At the r2SCAN+U level, orthorhombic MnVF5·2H2O (Imma) shows an isochoric specific heat at 298 K of 0.932 J/(g K).